First-principles data

At the DFT-PBEsol level, a 2D form of MgPSe₃ shows an electron affinity of 3.9 eV.

At the rev-vdW-DF2 level, a 2D form of gamma′-GaSe (space group R-3m, No. 166) (2-layer-thick film) shows an electron affinity of 4.4 eV. In the lab, GaSe (phase not stated) shows an electron affinity of 3.35 eV.